Simulation summary

Within r2SCAN molecular dynamics, the recoil ejection of HfF from the surface of amorphous HfO2 with 6.7 OH per 100 Å², then with 1.7 OH per 100 Å² replaced by F (recoil group: whole HfF, direction: outward normal, Hf-O bonds to surface: 5, depth of group's Hf below highest atom: 3.22 Å, cell: 1.19 nm², temperature: 0 K) (remark: not checked against measurements; a learned potential made the glass) is found to have an estimated residual outward kinetic energy of HfFO(OH) after escape, for a recoil energy of 27.98 eV of 10.73 eV.